First-principles data

hybrid DFT (HSE06) run on 4H-SiC (#186), Y atom occupying a Si lattice site (YSi), 4H polytype, charge 0, spin 1/2, on the quasi-cubic site of Si, about Cs symmetry, nucleus: C with 3 Si at 1.85 to 1.88 Å and 1 Y at 2.23 Å, with the most spin finished: ¹³C hyperfine A-tensor eigenvalue closest to zero = 16.5 MHz, principal ¹³C hyperfine coupling constant of intermediate magnitude = 16.6 MHz, A(¹³C) principal value (largest in magnitude) = 179 MHz, core polarisation term of the ¹³C isotropic HFCC = -62.9 MHz